We ran PBEsol on HSE06 geometries on the indium-indium pair (In<sub>Hf</sub>–In<sub>Hf</sub>) in m-HfO<sub>2</sub> (charge -1, spin 1/2, about C1 symmetry, nucleus: Hf with 7 O at 2.01 to 2.26 Å, 3.65 Å from the atom with the most spin) (remark: this charge is never the stable one; the isotropic part lacks core polarization) and found that its A<sub>iso</sub>(¹⁷⁷Hf) is -2.63 MHz and its ¹⁷⁷Hf dipolar HFC A<sub>dip</sub> (A∥ = A<sub>iso</sub> + 2A_dip) is 0.03 MHz.